Calculated properties

| Compound | Space group | System | Theory | Result |
|---|---|---|---|---|
| TiAgAl | I4mm, No. 107 | - | GGA-PBE | density of states within about 0.2 eV of the Fermi energy 0.508 states/eV per atom; mean carrier speed at the Fermi energy 3.751 10⁵ m/s |
| RuCoSi | F-43m | - | vdW-DF-cx | density of states within about 0.2 eV of the Fermi energy 0.978 states/eV per atom; mean carrier speed at the Fermi energy 2.257 10⁵ m/s; DOS spin polarization near EF -0.19 %; maximum site-projected spin moment 0.853 μB |
| Zr3CN | R3m, No. 160 | - | r²SCAN+D3(BJ)-ATM | density of states within about 0.2 eV of the Fermi energy 0.643 states/eV per atom; directionally averaged bare plasma frequency 3.101 eV; in-plane Drude plasma frequency 3.305 eV; ħω_p,c 2.647 eV; ρ × λ (directional average) 13.89 10⁻¹⁶ Ω m²; resistivity–mean free path product in the basal plane 12.59 10⁻¹⁶ Ω m² |
| WVN2 | P-6m2, No. 187 | - | RPBE | density of states within about 0.2 eV of the Fermi energy 0.517 states/eV per atom; mean carrier speed at the Fermi energy 4.105 10⁵ m/s |
| beta-Sn | - | P = 8 GPa | GGA-PBEsol | density of states within about 0.2 eV of the Fermi energy 0.410 states/eV per atom; mean carrier speed at the Fermi energy 13.80 10⁵ m/s; directionally averaged bare plasma frequency 9.717 eV; in-plane Drude plasma frequency 9.915 eV; ħω_p,c 9.307 eV; ρ × λ (directional average) 7.782 10⁻¹⁶ Ω m² |
| alpha-Zr | P63/mmc | +1.2% uniaxial strain along [11-20] | PW91 | density of states within about 0.2 eV of the Fermi energy 1.032 states/eV per atom; strain-induced change in total energy 0.932 meV per atom; uniaxial stress (+ tensile, − compressive) 0.984 GPa |
| L12 TaCo3 | Pm-3m, No. 221 | uniaxial strain ε = -1% along [001] | revPBE | density of states within about 0.2 eV of the Fermi energy 0.910 states/eV per atom; mean carrier speed at the Fermi energy 2.631 10⁵ m/s |
| CaCu5 | P6/mmm, No. 191 | - | PW91 | density of states within about 0.2 eV of the Fermi energy 0.427 states/eV per atom |